Calculated properties

formula, space group, functional, remark, result
LiSn2As2, R-3m, r2SCAN meta-GGA, -, theoretical band gap 0.00 eV
Pb2HfNbO6, Fm-3m, DFT (PBEsol), -, volume 13.5 Å³ per atom
Cs4PF, Pmn21, MACE-MPA-0 (machine-learned potential), doubtful: it relaxed to a cell whose proportions differ from the given one's by over 8%, volume 49.7 Å³ per atom
Pd6GeSi5, P4mm, r2SCAN meta-GGA, -, density of states within about 0.4 eV of the Fermi level 0.229 states/eV per atom